{"formula": "indium vanadium oxide In3VO6", "sg": "#148", "xc": "derived from Berry phases for the Born charges (r2SCAN+U)", "largest principal Born charge of V [e]": 4.22}
{"formula": "yttrium vanadium oxide Y2VO5", "sg": "#15", "xc": "derived from Berry phases for the Born charges (r2SCAN+U)", "largest principal Born charge of V [e]": 4.90}
{"formula": "zinc vanadium oxide ZnV3O8", "sg": "#45", "xc": "derived from Berry phases for the Born charges (r2SCAN+U)", "largest principal Born charge of V [e]": 6.01}
{"formula": "SrV4O9", "sg": "P4/n", "xc": "derived from Berry phases for the Born charges (r2SCAN)", "largest principal Born charge of V [e]": 3.70}
{"formula": "titanium vanadium oxide TiV2O4", "sg": "#227", "xc": "derived from Berry phases for the Born charges (r2SCAN+U)", "largest principal Born charge of V [e]": 2.01}